First-principles data

the cyclo[C(CC)CCHCHCH](a) → CCHCHCHCCC(a) step on a RuAl(110) slab with mixed Al–Ru termination was studied in harmonic transition-state theory on rev-vdW-DF2 (remark: this method missed its lab check on barriers), where its log10 of the forward rate constant in s⁻¹ (200 °C) equals 4.0, its log10 of the forward rate constant in s⁻¹ (300 °C) equals 5.8, its log10 of the forward rate constant in s⁻¹ (400 °C) equals 7.1 and its log10 of the backward rate constant in s⁻¹ (300 °C) equals 5.8. the reaction Rh(EtCp)(cod)* → Rh(EtCp)* + cod* on Rh(211) precovered with 7.9 O per nm² (1.78 nm² cell, cod: 1,5-cyclooctadiene) was studied in harmonic transition-state theory on r2SCAN+rVV10//rev-vdW-DF2 (remark: the same calculation in rev-vdW-DF2 missed its lab check on clean surfaces' barriers; the layer rearranges into a higher form than its reference, and a lower one may exist; DFT didn't follow the whole path; the slab's lower magnetic state isn't used; may be too fast, as any rise to the separated fragments isn't counted), where its log10 of the forward rate constant in s⁻¹ (200 °C) equals -0.9, its log10 of the forward rate constant in s⁻¹ (300 °C) equals 1.7, its log10 of the forward rate constant in s⁻¹ (400 °C) equals 3.6 and its log10 of the reaction probability per collision from the gas (300 °C, if the layer doesn't block it) equals -0.7. the reaction Zn(C2H5)2* → Zn(C2H5)* + C2H5* on Ir(111) precovered with 2.5 Me-amd per nm² (1.61 nm² cell, Me-amd: N,N'-dimethylacetamidinate) was studied in harmonic transition-state theory on rev-vdW-DF2 (remark: this method missed its lab check on clean surfaces' barriers; an adsorbed state may be short-lived; the saddle is mainly another motion than the bond's breaking; may be too fast, as any rise to the separated fragments isn't counted), where its log10 of the forward rate constant in s⁻¹ (200 °C) equals 11.9, its log10 of the forward rate constant in s⁻¹ (300 °C) equals 12.0 and its log10 of the forward rate constant in s⁻¹ (400 °C) equals 12.1. the reaction MoH2(EtCp)2* + H* → MoH(EtCp)2* + H2* on Mo(110) precovered with 9.1 H per nm² (slab area 1.75 × 10⁻¹⁴ cm² per cell) was studied in harmonic transition-state theory on optB88-vdW//rev-vdW-DF2 (remark: the same calculation in rev-vdW-DF2 missed its lab check on clean surfaces' barriers; an adsorbate's ring lies on the surface, and has nearly left its metal; the barrier may be too high, as the path starts above the reactants' lowest state; may be too fast, as any rise to the separated fragments isn't counted), where its log10 of the forward rate constant in s⁻¹ (200 °C, per site at unit coverages) equals -11.3, its log10 of the forward rate constant in s⁻¹ (300 °C, per site at unit coverages) equals -7.0 and its log10 of the forward rate constant in s⁻¹ (400 °C, per site at unit coverages) equals -4.0. CH2CCHCCH2* → CH2CCHCCH* + H* on Al/Cu-terminated η2-CuAl(001) (axes b < c < a) was studied in harmonic transition-state theory on r2SCAN+rVV10//rev-vdW-DF2 (remark: the same calculation in rev-vdW-DF2 missed its lab check on barriers), where its log10 of the forward rate constant in s⁻¹ (200 °C) equals -2.2, its log10 of the forward rate constant in s⁻¹ (300 °C) equals 0.6, its log10 of the forward rate constant in s⁻¹ (400 °C) equals 2.5 and its log10 of the backward rate constant in s⁻¹ (300 °C, per site at unit coverages) equals 5.1. the reaction Si2H6* → 2 SiH3* on Si-terminated IrSi(011) (axes b < a < c) precovered with 2.5 CH2CHCH2 per nm² (1.57 nm² cell) was studied in harmonic transition-state theory on optB88-vdW//rev-vdW-DF2 (remark: the same calculation in rev-vdW-DF2 missed its lab check on clean surfaces' barriers; it may split as it lands; the path may rise further; only an estimate, as no saddle converged), where its log10 of the forward rate constant in s⁻¹ (200 °C) equals 7.1, its log10 of the forward rate constant in s⁻¹ (300 °C) equals 7.7 and its log10 of the forward rate constant in s⁻¹ (400 °C) equals 8.2. bond scission in Mo(NH2)(HI)I3* to give Mo(NH2)I3* and HI* on a β-Mo2N(001) slab terminated by Mo and N atoms was studied in harmonic transition-state theory on r2SCAN+rVV10//rev-vdW-DF2 (remark: the same calculation in rev-vdW-DF2 missed its lab check on barriers; the program warned about an electronic state; may include the slab's own magnetism; only an estimate, as no saddle converged), where its log10 of the forward rate constant in s⁻¹ (200 °C) equals 13.0, its log10 of the forward rate constant in s⁻¹ (300 °C) equals 13.1 and its log10 of the forward rate constant in s⁻¹ (400 °C) equals 13.1. the reaction Al(C2H5)3I* + Cu* → Al(C2H5)2I* + Cu(C2H5)* on Al/Cu-terminated θ-CuAl2(101) was studied in harmonic transition-state theory on rev-vdW-DF2 (remark: this method missed its lab check on barriers; a lower path, on which other bonds change too, may exist; only an estimate, as no saddle converged), where its log10 of the forward rate constant in s⁻¹ (200 °C, per site at unit coverages) equals 6.6, its log10 of the forward rate constant in s⁻¹ (300 °C, per site at unit coverages) equals 7.7 and its log10 of the forward rate constant in s⁻¹ (400 °C, per site at unit coverages) equals 8.4. Within harmonic transition-state theory on RPBE//rev-vdW-DF2, the reaction CH3CCH2* → CH3CCH* + H* on Al-terminated NiAl(100) is found to have a log10 of the forward rate constant in s⁻¹ (200 °C) of 7.9, a log10 of the forward rate constant in s⁻¹ (300 °C) of 8.8, a log10 of the forward rate constant in s⁻¹ (400 °C) of 9.4 and a log10 of the backward rate constant in s⁻¹ (300 °C, per site at unit coverages) of 5.2. Within harmonic transition-state theory on rev-vdW-DF2, the splitting of adsorbed HfBr3 into adsorbed HfBr2 and one bromine adatom on the silicon-terminated (210) face of HfSi (axis lengths b < c < a) (remark: this method missed its lab check on barriers; the saddle has no imaginary mode on a rigid slab) is found to have a log10 of the forward rate constant in s⁻¹ (200 °C) of 6.0, a log10 of the forward rate constant in s⁻¹ (300 °C) of 7.1, a log10 of the forward rate constant in s⁻¹ (400 °C) of 7.9 and a log10 of the backward rate constant in s⁻¹ (300 °C, per site at unit coverages) of 11.5. Within harmonic transition-state theory on optB88-vdW//rev-vdW-DF2, the reaction COOH* → CO* + OH* on Si/Ti-terminated Ti5Si3(0001) (remark: the same calculation in rev-vdW-DF2 missed its lab check on barriers; the program warned about an electronic state) is found to have a log10 of the forward rate constant in s⁻¹ (200 °C) of 12.1, a log10 of the forward rate constant in s⁻¹ (300 °C) of 12.2, a log10 of the forward rate constant in s⁻¹ (400 °C) of 12.3 and a log10 of the backward rate constant in s⁻¹ (300 °C, per site at unit coverages) of -7.9. the reaction Ru(EtCp)(dmpd)* → Ru(EtCp)* + dmpd* on Ru(10-15) precovered with 1.2 (EtCp) per nm² (1.69 nm² cell, dmpd: 2,4-dimethylpentadienyl) was studied in harmonic transition-state theory on rev-vdW-DF2 (remark: this method missed its lab check on clean surfaces' barriers; may be too fast, as any rise to the separated fragments isn't counted), where its log10 of the forward rate constant in s⁻¹ (200 °C) equals 11.5, its log10 of the forward rate constant in s⁻¹ (300 °C) equals 11.7, its log10 of the forward rate constant in s⁻¹ (400 °C) equals 11.8 and its log10 of the reaction probability per collision from the gas (300 °C, if the layer doesn't block it) equals 0.0. the reaction Ni(tmeda)Cl2* + Al(CH3)3* → Ni(tmeda)Cl* + Al(CH3)3Cl* on Al-terminated Ni2Al3(10-11) (tmeda: tetramethylethylenediamine) was studied in harmonic transition-state theory on r2SCAN+rVV10//rev-vdW-DF2 (remark: the same calculation in rev-vdW-DF2 missed its lab check on barriers; only an estimate, as no saddle converged), where its log10 of the forward rate constant in s⁻¹ (200 °C, per site at unit coverages) equals 3.4, its log10 of the forward rate constant in s⁻¹ (300 °C, per site at unit coverages) equals 5.2, its log10 of the forward rate constant in s⁻¹ (400 °C, per site at unit coverages) equals 6.5 and its log10 of the backward rate constant in s⁻¹ (300 °C, per site at unit coverages) equals 2.6. Within harmonic transition-state theory on RPBE//rev-vdW-DF2, the reaction Al(N(CH3)2)3* → Al(N(CH3)2)2* + N(CH3)2* on Al/Sc-terminated Al3Sc(111) precovered with 6.9 Cl per nm² (2.03 nm² cell) (remark: the layer rearranges into a higher form than its reference, and a lower one may exist; may be too fast, as any rise to the separated fragments isn't counted; the reactant is unbound in this method, so this means little) is found to have a log10 of the forward rate constant in s⁻¹ (200 °C) of 6.0, a log10 of the forward rate constant in s⁻¹ (300 °C) of 7.1 and a log10 of the forward rate constant in s⁻¹ (400 °C) of 7.9. Within harmonic transition-state theory on rev-vdW-DF2, the reaction SiH2I2* → SiH2I* + I* on Si-terminated C54-TiSi2(111) precovered with 3.9 (Cp) per nm² (slab area 1.82 × 10⁻¹⁴ cm² per cell) (remark: this method missed its lab check on clean surfaces' barriers; an adsorbed state may be short-lived; it may split as it lands; the layer has a lower arrangement that the search missed; the barrier may be far too high, as the top wasn't joined to the reactant; no saddle, as the path falls straight to the products) is found to have a log10 of the forward rate constant in s⁻¹ (200 °C) of 3.9, a log10 of the forward rate constant in s⁻¹ (300 °C) of 5.2 and a log10 of the forward rate constant in s⁻¹ (400 °C) of 6.1. Within harmonic transition-state theory on optB88-vdW//rev-vdW-DF2, Ni(CH2CHCH2)2* → Ni(CH2CHCH2)(CH2CHCH)* + H* on δ-Ni2Si(100) (b < a < c), Ni-terminated, 13.4 Si nm⁻² precoverage (slab area 1.05 × 10⁻¹⁴ cm² per cell) (remark: the same calculation in rev-vdW-DF2 missed its lab check on clean surfaces' barriers; the surface itself rearranges; may be too fast, as any rise to the separated fragments isn't counted) is found to have a log10 of the forward rate constant in s⁻¹ (200 °C) of 1.4, a log10 of the forward rate constant in s⁻¹ (300 °C) of 3.5, a log10 of the forward rate constant in s⁻¹ (400 °C) of 4.9 and a log10 of the reaction probability per collision from the gas (300 °C) of 0.0. the reaction H2* → 2 H* on Si-terminated tetragonal MoSi2(112) precovered with 8.1 Cl per nm² (slab area 1.24 × 10⁻¹⁴ cm² per cell) was studied in harmonic transition-state theory on rev-vdW-DF2 (remark: this method missed its lab check on clean surfaces' barriers; the surface itself rearranges; the layer rearranges into a lower form than its reference; the layer has a lower arrangement that the search missed; counts from the reactant's rearranged layer; may include a further rebuilding of the surface; DFT didn't follow the whole path), where its log10 of the forward rate constant in s⁻¹ (200 °C) equals 1.2, its log10 of the forward rate constant in s⁻¹ (300 °C) equals 2.8 and its log10 of the forward rate constant in s⁻¹ (400 °C) equals 3.9. the reaction Ta((CH3)3CN)(N(CH3)2)2(NH2)* + H* → Ta((CH3)3CN)(N(CH3)2)(NH2)* + HN(CH3)2* on N-terminated ε-TaN(10-11) was studied in harmonic transition-state theory on RPBE//rev-vdW-DF2, where its log10 of the forward rate constant in s⁻¹ (200 °C, per site at unit coverages) equals -5.1, its log10 of the forward rate constant in s⁻¹ (300 °C, per site at unit coverages) equals -1.7 and its log10 of the forward rate constant in s⁻¹ (400 °C, per site at unit coverages) equals 0.6. Within harmonic transition-state theory on RPBE//rev-vdW-DF2, the reaction AlH2(CH3)* → AlH2* + CH3* on Al-terminated D023-ZrAl3(110) is found to have a log10 of the forward rate constant in s⁻¹ (200 °C) of 6.4, a log10 of the forward rate constant in s⁻¹ (300 °C) of 7.5, a log10 of the forward rate constant in s⁻¹ (400 °C) of 8.3, a log10 of the backward rate constant in s⁻¹ (300 °C, per site at unit coverages) of 11.4 and a log10 of the reaction probability per collision from the gas (300 °C) of 0.0. the reaction Pt(Cp)* → Pt* + (Cp)* on Pt(111) was studied in harmonic transition-state theory on RPBE//rev-vdW-DF2, where its log10 of the forward rate constant in s⁻¹ (200 °C) equals -2.4, its log10 of the forward rate constant in s⁻¹ (300 °C) equals -0.1, its log10 of the forward rate constant in s⁻¹ (400 °C) equals 1.6 and its log10 of the backward rate constant in s⁻¹ (300 °C, per site at unit coverages) equals 8.4.